DFT results

According to r²SCAN, the (100) surface of L12 NbRu3 (Pm-3m) (ending in NbRu over 2 Ru and, on the other side, ending in 2 Ru over NbRu) has a mean surface energy of 2.98 J/m² and a mean tensile surface stress averaged over directions of 3.4 N/m.